t-HfO2 (100) slab in vacuum (P42/nmc, 8 cation layers), indices for (a, b, c) = (3.6, 3.6, 5.2) Å, substitutional NH on O sites, 3 per 37 Å² on each side by r2SCAN+rVV10 (remark: not checked against measurements; it may have no barrier to the lower form; only metastable) -> σ_surf along the 5.16 Å cell vector (tension-positive convention) 0.00 N/m, tension-positive surface stress at right angles to the cell's 5.16 Å side 7.92 N/m, shear surface stress along the 5.16 Å cell edge (absolute value) 0.01 N/m